Relaxed structures from a DFT study of S on N's site next to a vacancy of N in AlN (P63mc)

They can include metastable forms, forms that only their symmetry keeps from distorting, and reference structures, such as a clean host or a free molecule. Many lattices were held, and may come from another functional. Learned potentials proposed many of the starting structures, and made any amorphous part.

A supercell with the defect (80 Al, 78 N and 1 S atoms, charge -1, net moment 1 μB), relaxed in HSE06:
159
Lattice="-12.4285 0 0 6.2142 -5.3817 9.9579 -1.5536 13.4542 0" pbc="T T T"
Al -12.436 1.792 0.005
Al -9.331 1.796 0.013
Al -6.212 1.806 0.012
Al -3.113 1.802 0.007
Al -7.764 4.486 0
Al -4.652 4.489 0.004
Al -6.194 7.17 0.01
Al -3.091 7.162 0.01
Al -10.889 9.852 0.011
Al -4.657 9.861 0
Al -1.555 9.861 0.014
Al -12.445 12.554 0.029
Al -3.119 12.552 0.006
N -10.869 4.447 1.831
N -1.541 4.451 1.83
N -9.276 7.183 1.84
N 0.008 7.198 1.766
N -10.885 -0.905 1.92
N -7.775 -0.901 1.894
N -4.664 -0.891 1.883
N -1.558 -0.902 1.904
N -9.328 1.79 1.91
N -6.212 1.806 1.913
N -3.104 1.799 1.904
N 0.002 1.783 1.898
N -7.765 4.487 1.906
N -4.648 4.492 1.907
N -6.186 7.169 1.911
N -3.078 7.162 1.891
N -10.881 9.846 1.906
N -7.766 9.866 1.892
N -4.661 9.865 1.891
N -1.558 9.861 1.9
Al -10.876 6.28 2.139
Al -10.88 0.887 2.496
Al -7.764 0.892 2.475
Al -4.655 0.902 2.481
Al -1.555 0.893 2.487
Al -9.321 3.585 2.479
Al -6.197 3.601 2.496
Al -3.08 3.604 2.489
Al -0.006 3.587 2.485
Al -7.745 6.284 2.481
Al -4.607 6.29 2.511
Al -0.02 8.937 2.507
Al -9.318 8.969 2.476
Al -6.207 8.972 2.484
Al -3.105 8.952 2.512
Al -10.879 11.644 2.485
Al -1.564 11.644 2.505
Al -7.767 11.665 2.467
Al -4.67 11.658 2.482
Al -1.482 6.255 2.56
N -9.315 -1.805 4.387
N -6.207 -1.772 4.376
N -3.14 -1.757 4.385
N -0.016 -1.795 4.401
N -7.747 0.892 4.38
N -4.654 0.924 4.384
N -1.565 0.878 4.388
N 1.565 0.866 4.394
N 0.02 3.48 4.382
N -9.289 3.551 4.385
N -6.189 3.616 4.397
N -3.074 3.606 4.389
N -7.703 6.289 4.386
N -4.569 6.316 4.414
S 1.452 6.324 4.376
N -9.292 9.007 4.382
N -6.232 8.979 4.391
N -0.019 9.012 4.387
N -3.209 9.078 4.384
Al -1.483 4.577 4.934
Al -7.77 -0.904 4.959
Al -4.669 -0.861 4.969
Al -1.568 -0.908 4.975
Al 1.55 -0.928 4.973
Al -0.009 1.729 4.982
Al -9.302 1.753 4.966
Al -6.202 1.813 4.964
Al -3.091 1.818 4.972
Al -7.753 4.491 4.979
Al -4.608 4.518 4.983
Al -6.141 7.188 4.987
Al -0.589 7.24 5.024
Al -1.597 9.84 4.99
Al 1.534 9.844 4.977
Al -7.757 9.904 4.972
Al -4.711 9.917 4.988
Al 1.55 4.23 5.068
Al -9.109 7.298 5.068
Al -3.035 7.307 5.11
N -6.223 -3.588 6.872
N -3.139 -3.562 6.892
N -0.023 -3.578 6.906
N 3.104 -3.591 6.88
N -7.773 -0.904 6.857
N -4.669 -0.885 6.873
N -1.56 -0.896 6.878
N 1.551 -0.903 6.874
N -6.213 1.799 6.869
N -3.106 1.795 6.879
N 0.007 1.777 6.881
N 3.107 1.788 6.861
N 1.557 4.445 6.919
N -7.777 4.489 6.874
N -4.662 4.496 6.88
N -1.55 4.459 6.897
N -9.299 7.187 6.917
N -6.24 7.177 6.886
N -0.005 7.19 6.938
N -3.227 7.226 7.035
Al -6.221 -1.795 7.444
Al -7.771 0.888 7.436
Al -6.213 3.6 7.443
Al -1.601 6.301 7.401
Al -3.113 -1.782 7.462
Al -0.004 -1.791 7.471
Al 3.1 -1.801 7.455
Al -4.658 0.905 7.453
Al -1.549 0.894 7.46
Al 1.559 0.887 7.466
Al -3.103 3.6 7.455
Al -0.022 3.572 7.492
Al 3.121 3.57 7.492
Al -7.767 6.272 7.499
Al -4.709 6.279 7.522
Al 1.532 6.283 7.454
Al -6.224 8.97 7.478
Al -3.14 9.004 7.519
Al -0.013 8.968 7.475
Al 3.096 8.985 7.492
N -6.217 -1.809 9.33
N 3.1 -1.796 9.349
N 4.655 0.885 9.316
N -6.225 3.604 9.329
N -4.668 -4.489 9.379
N -1.56 -4.459 9.414
N 1.549 -4.469 9.383
N 4.654 -4.484 9.382
N -3.097 -1.796 9.358
N 0.003 -1.782 9.377
N -4.648 0.892 9.365
N -1.533 0.893 9.357
N 1.565 0.895 9.362
N -3.116 3.598 9.357
N 0 3.578 9.385
N 3.115 3.576 9.375
N -7.776 6.275 9.387
N -4.696 6.264 9.416
N -1.57 6.278 9.357
N 1.555 6.27 9.364
Al -4.665 -0.931 9.898
Al 4.661 -0.904 9.923
Al -6.241 1.809 9.873
Al -3.072 1.812 9.903
Al -1.557 4.496 9.941
Al -3.119 7.172 9.935
Al -0.013 7.173 9.924
